Calculated properties

According to HSE06 hybrid DFT, V5ZrC4 [P3m1] (at the lattice parameters of ZrTi5C4) has a calculated band gap of 0.00 eV.